When the dissociation of gaseous Mg(NH₂)₂ into Mg(NH₂) and NH₂ is calculated with CCSD(T)//ωB97X-D3(BJ) (remark: not checked against measurements), the bond dissociation energy at 0 K is 3.63 eV.
When the unimolecular decomposition of Si(CF₃)F(g) to Si(CF₃)(g) and F(g) is calculated with CCSD(T)//ωB97X-D3(BJ) (remark: not checked against measurements), the bond dissociation energy at 0 K is 6.26 eV.
We ran CCSD(T)//ωB97X-D3(BJ) on the unimolecular decomposition of SiH₃F(g) to SiH₃(g) and F(g) (remark: not checked against measurements) and found that its bond dissociation energy at 0 K is 6.44 eV.
When the gas-phase dissociation Mo(CO)(CNMe) → Mo(CO) + CNMe (CNMe: methyl isocyanide) is calculated with ωB97M-V//ωB97X-D3(BJ) (remark: not checked against measurements; a ground state's spin is unsure), the bond dissociation energy at 0 K is 1.56 eV.
When the gas-phase dissociation SiF2(OEt) → SiF(OEt) + F is calculated with ωB97M-V//ωB97X-D3(BJ) (remark: not checked against measurements), the bond dissociation energy at 0 K is 4.29 eV.
When the unimolecular decomposition of IrF₂Cl(g) to IrFCl(g) and F(g) is calculated with CCSD(T)//ωB97X-D3(BJ) (remark: not checked against measurements), the bond dissociation energy at 0 K is 3.25 eV.
When the unimolecular decomposition of TaHCl₂(g) to TaCl₂(g) and H(g) is calculated with PBE0-D3(BJ)//ωB97X-D3(BJ) (remark: not checked against measurements; a ground state's spin is unsure), the bond dissociation energy at 0 K is 2.97 eV.
We ran CCSD(T)//ωB97X-D3(BJ) on the gas-phase dissociation MoH2F4 → MoHF4 + H (remark: not checked against measurements) and found that its bond dissociation energy at 0 K is 1.59 eV.
When the gas-phase dissociation GaMe(SH) → GaMe + SH is calculated with B2GP-PLYP-D3(BJ)//ωB97X-D3(BJ) (remark: not checked against measurements), the bond dissociation energy at 0 K is 2.05 eV.
When the gas-phase atomization of ReI to Re + I is calculated with PBE0-D3(BJ)//ωB97X-D3(BJ) (remark: not checked against measurements; includes a large, rough spin-orbit shift; a ground state's spin is unsure), the bond dissociation energy at 0 K is 2.31 eV.
We ran B2GP-PLYP-D3(BJ)//ωB97X-D3(BJ) on the gas-phase dissociation CuCp(PF3) → Cu(PF3) + Cp (remark: not checked against measurements) and found that its bond dissociation energy at 0 K is 4.11 eV.
We ran B2GP-PLYP-D3(BJ)//ωB97X-D3(BJ) on the unimolecular decomposition of CH₂CHO(g) to C₂H₃(g) and O(g) (parent molecule: vinoxy radical) (remark: not checked against measurements) and found that its bond dissociation energy at 0 K is 5.37 eV.
When the gas-phase dissociation BCl(NMe3) → B(NMe3) + Cl is calculated with r2SCAN-D4//ωB97X-D3(BJ) (remark: not checked against measurements), the bond dissociation energy at 0 K is 4.78 eV.
We ran B2GP-PLYP-D3(BJ)//ωB97X-D3(BJ) on the gas-phase dissociation Sn(iPr)(NMe2)2 → Sn(iPr)(NMe2) + NMe2 (remark: not checked against measurements) and found that its bond dissociation energy at 0 K is 1.09 eV.
We ran B2GP-PLYP-D3(BJ)//ωB97X-D3(BJ) on the gas-phase dissociation TeCl(NMe2) → Te(NMe2) + Cl (remark: not checked against measurements) and found that its bond dissociation energy at 0 K is 2.67 eV.
When the gas-phase dissociation Mo(cod)(CO)2 → Mo(CO)2 + cod (cod: 1,5-cyclooctadiene) is calculated with r2SCAN-D4//ωB97X-D3(BJ) (remark: not checked against measurements; a ground state's spin is unsure), the bond dissociation energy at 0 K is 2.96 eV.
When the gas-phase dissociation BHMe → BH + CH3 is calculated with CCSD(T)//ωB97X-D3(BJ) (remark: not checked against measurements), the bond dissociation energy at 0 K is 3.42 eV.
We ran ωB97M-V//ωB97X-D3(BJ) on the gas-phase dissociation GeCl2(NH2) → GeCl(NH2) + Cl (remark: not checked against measurements) and found that its bond dissociation energy at 0 K is 1.88 eV.
We ran B2GP-PLYP-D3(BJ)//ωB97X-D3(BJ) on the gas-phase dissociation W(CO)2(NH3) → W(CO)(NH3) + CO (remark: not checked against measurements) and found that its bond dissociation energy at 0 K is 2.55 eV.
We ran ωB97M-V//ωB97X-D3(BJ) on the gas-phase dissociation SiH3(NHMe) → SiH2(NHMe) + H (remark: not checked against measurements) and found that its bond dissociation energy at 0 K is 3.83 eV.
When the dissociation of gaseous PtBr₂(CO) into PtBr₂ and CO is calculated with B2GP-PLYP-D3(BJ)//ωB97X-D3(BJ) (remark: not checked against measurements), the bond dissociation energy at 0 K is 1.87 eV.
When the unimolecular decomposition of MoF₂Cl₄(g) to MoFCl₄(g) and F(g) is calculated with r2SCAN-D4//ωB97X-D3(BJ) (remark: not checked against measurements), the bond dissociation energy at 0 K is 3.35 eV.
When the unimolecular decomposition of AsOF₃(g) to AsF₃(g) and O(g) is calculated with CCSD(T)//ωB97X-D3(BJ) (remark: not checked against measurements), the bond dissociation energy at 0 K is 2.96 eV.
We ran ωB97M-V//ωB97X-D3(BJ) on the gas-phase dissociation SiCl3(NHMe) → SiCl3 + NHMe (remark: not checked against measurements) and found that its bond dissociation energy at 0 K is 4.49 eV.
When the unimolecular decomposition of SiH(OH)₃(g) to Si(OH)₃(g) and H(g) is calculated with B2GP-PLYP-D3(BJ)//ωB97X-D3(BJ) (remark: not checked against measurements), the bond dissociation energy at 0 K is 4.04 eV.
We ran ωB97M-V//ωB97X-D3(BJ) on the gas-phase dissociation HNsBu2 → CH3CH2CHNHCH(CH3)CH2CH3 + CH3 (parent molecule: di-sec-butylamine) (remark: not checked against measurements) and found that its bond dissociation energy at 0 K is 3.42 eV.
When the gas-phase dissociation ZrMeF2 → ZrF2 + CH3 is calculated with r2SCAN-D4//ωB97X-D3(BJ) (remark: not checked against measurements; a ground state's spin is unsure), the bond dissociation energy at 0 K is 3.03 eV.
When the gas-phase dissociation styrene → Ph + C2H3 is calculated with B2GP-PLYP-D3(BJ)//ωB97X-D3(BJ) (remark: not checked against measurements), the bond dissociation energy at 0 K is 4.96 eV.
We ran B2GP-PLYP-D3(BJ)//ωB97X-D3(BJ) on the gas-phase dissociation VO(NH2)2 → V(NH2)2 + O (remark: not checked against measurements) and found that its bond dissociation energy at 0 K is 7.00 eV.
When the gas-phase dissociation CH2SiMe3 → SiMe3 + CH2 (parent molecule: trimethylsilylmethyl radical) is calculated with CCSD(T)//ωB97X-D3(BJ) (remark: not checked against measurements), the bond dissociation energy at 0 K is 4.34 eV.
We ran r2SCAN-D4//ωB97X-D3(BJ) on the gas-phase dissociation GaHF → GaF + H (remark: not checked against measurements) and found that its bond dissociation energy at 0 K is 1.00 eV.
We ran CCSD(T)//ωB97X-D3(BJ) on the gas-phase dissociation BMe2(NHMe) → BMe(NHMe) + CH3 (remark: not checked against measurements) and found that its bond dissociation energy at 0 K is 4.37 eV.